formula & symmetry & case & method & remark & result \\
\hline
TiPtAu & No. 107 & - & r2SCAN & - & computed energy gap 0.0 eV \\
Ce₂Ru₂Al₂C & No. 12 & -0.5% [100] uniaxial strain & r2SCAN & doubtful: the run may have ended in a false, metastable or unconverged electronic or spin state & N(E) within ~0.2 eV of E_F 1.350 states/eV per atom; degree of spin polarisation around E_F 58.67 %; max. atomic spin moment m_s 0.712 Bohr magnetons \\